First-principles data

bare W(110), reaction MoCl5 → MoCl4* + Cl* at a full inhibitor layer of 2,2,6,6-tetramethyl-3,5-heptanedione (enol) (bound by Hthd → C11H19O2* + ½ H2; 1.3 per nm²), less one molecule per cell,, 1.48 nm² cell
functional: r2SCAN+rVV10
remark: an unconfirmed saddle
interatomic distance between the reacting molybdenum and chlorine atoms at the transition state: 2.80 Å
interatomic distance between the reacting molybdenum and tungsten atoms at the transition state: 2.95 Å
interatomic distance between the reacting chlorine and tungsten atoms at the transition state: 3.44 Å

4H-SiC, tungsten-on-silicon substitution (W_Si), 4H polytype, quasi-cubic (k) Si site, charge +2
functional: r²SCAN
minimum principal value of the onsite force-constant tensor Φii of the tungsten atom: 34.7 eV/Å²
on-site force constant of W along the intermediate principal axis: 40.9 eV/Å²
largest eigenvalue of the on-site force-constant matrix of W: 40.9 eV/Å²

(101) surface of α-cristobalite SiO2 with a single-silanol density of 4.9 nm⁻², C atom (in a molecule with no bond to the surface; bonded to H, 2 C and Ru; one of 10 alike) of intact adsorbed RuCp2, coverage 0.61 per nm²
functional: r2SCAN on r2SCAN+rVV10 geometries
net Bader charge of the carbon atom in the ground state: -0.14 e
atoms-in-molecules (AIM) charge on C with the core vacancy present and its charge counted: -1.21 e
extra electrons in the adsorbate's Bader volumes with the core hole relative to the ground state (overestimate of charge transfer): 0.05
spread of initial-state C 1s binding-energy shifts over like sites (maximum minus minimum): 0.17 eV

amorphous-phase InGaZnO4, O atom (bonded to 1 Ga and 3 Zn; 3.65 Å from the defect) at interstitial H (charge -1; as a hydroxyl; nearest metals Ga at 2.6 Å, Zn at 2.6 Å, Zn at 2.7 Å, In at 3.0 Å and Ga at 3.2 Å)
functional: LAK on r2SCAN geometries
remark: such values missed their lab check; a learned potential made the glass; it may ionize in a larger cell; metals trap two of the electrons, and in HSE06 such forms are almost never as stable as charge +1; includes a lasting rearrangement of the glass
¹⁷O NMR quadrupolar coupling parameter C_Q: 2.73 MHz

wurtzite GaN (0001) slab model (space group P63mc, 10 cation layers, no substrate), 2×2 cell, with 3 × (OH⁻ added on the positive face and H⁺ added on the negative face) per 35 Å² cell
functional: r2SCAN+rVV10
remark: not checked against measurements; sensitive to the arrangement of H
electron potential energy in vacuum outside the positive polar surface minus that outside the negative one: 3.08 eV

free-standing (110)-oriented film of polar orthorhombic HfO2 (Pmn21, 3 cation layers thick), indexed on a 3.4 × 5.1 × 3.8 Å cell, bare
functional: PBEsol on r2SCAN+rVV10 geometries
remark: not checked against measurements
specific surface energy (mean of both faces): 1.34 J/m^2
E − E(bulk monoclinic P21/c): 763.8 meV per cation
E(parent bulk) − E(monoclinic P21/c bulk): 115.1 meV per cation
absolute vacuum-level difference between the two surfaces: 0.00 eV

alpha-Al2O3 (R-3c, rhombohedral), gallium-on-aluminum substitution (Ga_Al), charge -2, Ga relaxed off the site, no free-carrier scattering, 1e20 defects/cm³, averaged over directions
functional: HSE06 (partly with r2SCAN force constants) + T-matrix and Boltzmann transport
remark: the same calculation in r2SCAN missed its lab check on dopants that give free carriers; the defect's scattering is probably a little low; may not be converged in the phonon mesh
lattice thermal conductivity (T = 300 K, boundary mean free path Λb = 20 nm): 9.83 W/m·K
lattice thermal conductivity (T = 300 K, boundary mean free path Λb = 100 nm): 14.8 W/m·K
lattice thermal conductivity (T = 300 K, boundary mean free path Λb = 1000 nm): 21.1 W/m·K

BN (F-43m), intrinsic stacking fault on (111), with 2×10²⁰ free holes per cm³
functional: r²SCAN
remark: not checked against measurements
fault energy per unit area: 206 mJ/m²